Computed values

the gas-phase dissociative electron attachment e⁻ + PMe2Ph → PMe2⁻ + Ph was studied in B2GP-PLYP-D3(BJ)//ωB97X-D3(BJ) (remark: not checked against measurements), where its minimum energy thermochemically required for the reaction at 0 K equals 3.08 eV.
An O atom (in HOZn; bonded to H and Zn, and to Zn of the surface) of the adsorbed product of the step O-ZnEt* + H2O → O-Zn(OH)* + C2H6 (earlier: ZnEt2 binds at O-H and loses Et as C2H6) on OH-terminated amorphous InGaZnO4 (6.9 OH nm⁻²) (surface coverage 0.86 nm⁻²) was studied in r2SCAN on r2SCAN+rVV10 geometries (remark: one small patch, and a learned potential made the glass; the surface is metastable, as it has a lower form; the product may have lower forms), where its ground-state Bader charge of O equals -1.26 e, its final-state Bader charge of O, including the core-hole charge equals -0.78 e and its Bader electrons gained by the adsorbate upon core-hole creation (overestimates the charge transfer) equals 0.29.